HSE06 on r²SCAN geometries gives a Zn atom (bonded to 5 O; 3.81 Å from the defect) at an O vacancy holding one H (charge +1; as H on metal; the missing O was bonded to 2 Ga and 1 Zn; nearest metals Ga at 1.7 Å, Zn at 1.8 Å, Ga at 2.1 Å, Zn at 3.6 Å and In at 3.6 Å) in a-InGaZnO4 cooled at a rate of 3 × 10¹² K/s (remark: such values missed their lab check; a learned potential made the glass; includes a lasting rearrangement of the glass) a QCC C_Q for Zn-67 of -25.0 MHz.